cobalt metaborate (CoB$_{2}$O$_{4}$) (Imm2, orthorhombic), double counting: following, kelvin: 600 by PBEsol+DMFT at 600 K, paramagnetic -> DMFT band gap in the paramagnetic phase 5.2 eV, largest dynamically screened local magnetic moment along a single axis in the paramagnetic phase (DMFT) 2.9 Bohr magnetons, largest single-axis instantaneous local moment from dynamical mean-field theory 2.92 Bohr magnetons
Gd2CSe (P63/mmc) by DFT-PBE -> D$_{calc}$ 7.96 g/cm^3, energy relative to the most stable decomposition products 19 meV per atom, cohesive energy of the solid 5.56 eV per atom, total density of states (TDOS) at E$_{F}$ 0.06 per eV per atom
BiFeO4 (P2/c) by DFT (r2SCAN) -> D$_{calc}$ 7.73 g/cm^3, energy relative to the most stable decomposition products 55 meV per atom, cohesive energy of the solid 4.25 eV per atom, total density of states (TDOS) at E$_{F}$ 0.02 per eV per atom
LuTaO4 (P21212) by DFT (r2SCAN) -> E$_{f}$ -3.43 eV per atom
LiSrNiF6 (Cc) by r2SCAN+U -> D$_{calc}$ 3.79 g/cm^3, energy relative to the most stable decomposition products 14 meV per atom
Sr$_{7}$Fe$_{2}$O$_{10}$ (R$\bar{3}$m, rhombohedral) by r2SCAN+U -> D$_{calc}$ 4.89 g/cm^3, energy relative to the most stable decomposition products 89 meV per atom
Na$_{2}$GeO$_{2}$Te (Cc, monoclinic) by DFT (r2SCAN) -> D$_{calc}$ 3.65 g/cm^3, energy relative to the most stable decomposition products 68 meV per atom, cohesive energy of the solid 3.78 eV per atom
V$_{4}$WN$_{5}$ (P$\bar{6}$m2, hexagonal) by DFT-PBE -> average volume per atom 9.0 A^3/atom
LiPaN$_{2}$ (I4$_{1}$/amd, tetragonal) by DFT (r2SCAN) -> bulk modulus B$_{0}$ 168 GPa
GdYAl$_{4}$ (F$\bar{4}$3m, cubic) by DFT (r2SCAN) -> bulk modulus B$_{0}$ 83 GPa
Cs$_{4}$CrP$_{2}$Cl (I4/m, tetragonal) by r2SCAN+rVV10 -> calculated VBM–CBM gap 0.00 eV
Zn(OCN)$_{2}$ (C2/m, monoclinic) by r2SCAN+rVV10 -> magnetic moment 0.00 μB/atom